Simulation summary

[DFT-r2SCAN] MnFeB (space group C2/m), (101) surface: work function = 3.95 eV
[DFT-PBEsol] Hf2RuAl3(10-10) surface (space group P6_3/mmc): work function = 3.85 eV
[r2SCAN+rVV10] InZrS2(0001) surface (space group P-3m1): work function = 3.61 eV
[DFT-r2SCAN] NbW4(100) surface (space group C2/m): work function = 3.94 eV
[DFT-r2SCAN] MgTi4N2(130) surface (space group Cmcm): work function = 3.74 eV
[r2SCAN+rVV10] SnTe2 (space group P-3m1), (01-13) surface: work function = 5.04 eV
[DFT-r2SCAN] V5Ge2B(001) surface (space group I4/mcm): work function = 3.82 eV
[DFT-r2SCAN] Sc3SbTe2(103) surface (space group Immm): work function = 3.46 eV
[DFT-r2SCAN] SrLa2Ga6(10-11) surface (space group P6/mmm): work function = 3.26 eV
[DFT-r2SCAN] Zr2TlC MAX phase(10-10) surface: work function = 3.68 eV
[DFT-r2SCAN] ordered Mg0.2Zn0.8Ag(105) surface (space group P4/mmm): work function = 4.52 eV
[r2SCAN+rVV10] Sc5SbTe4(310) surface (space group I4/m): work function = 3.25 eV
[DFT-r2SCAN] Heusler Cu2TiIn (space group Fm-3m), (110) surface: work function = 4.70 eV
[DFT-r2SCAN] ZrRh3B(310) surface (space group Pm-3m): work function = 4.45 eV
[DFT-r2SCAN] Sc2AlB6(041) surface (space group Pbam): work function = 4.08 eV
[r2SCAN+rVV10] Ta2Se (space group P4/nmm), (001) surface: work function = 3.75 eV
[DFT-r2SCAN] Cr2Se3(0001) surface (space group P-31c): work function = 4.79 eV
[DFT-r2SCAN] ErNiAl4(150) surface (space group Cmcm), no spin: work function = 4.18 eV
[DFT-r2SCAN] Mg2IrAl(100) surface (space group F-43m): work function = 3.42 eV
[DFT-r2SCAN] bct Sn (space group I4/mmm), (110) surface: work function = 4.02 eV [measured: Sn (I41/amd): work function = 4.3 eV (clean surface)]
[DFT-r2SCAN] ordered Sc2Mg0.5Zn2.5(001) surface (space group P4/mmm): work function = 3.46 eV
[DFT-r2SCAN] hexagonal Fe3Ge(11-20) surface: work function = 4.20 eV
[DFT-r2SCAN] YRh3 (space group P63/mmc), (10-10) surface: work function = 3.66 eV
[DFT-r2SCAN] Ta2Si(312) surface (space group I4/mcm): work function = 4.19 eV
[DFT-r2SCAN] RuCu2Al7 (space group P4/mnc), (110) surface: work function = 4.08 eV
[DFT-r2SCAN] Pt4Si(112) surface (space group P4/nmm): work function = 5.43 eV
[DFT-r2SCAN] LaHfPd6 (space group P4/mmm), (113) surface: work function = 3.88 eV
[DFT-r2SCAN] BaIrIn6(121) surface (space group Immm): work function = 3.66 eV
[r2SCAN+rVV10] LaPdCd2(010) surface (space group Cmcm): work function = 3.08 eV
[DFT-r2SCAN] Ag5Au4Sn(02-1) surface (space group P-1): work function = 4.68 eV
[r2SCAN+rVV10] V5GaC2 (space group Immm), (011) surface: work function = 4.03 eV
[DFT-r2SCAN] cementite (Fe3C), (111) surface plane: work function = 4.17 eV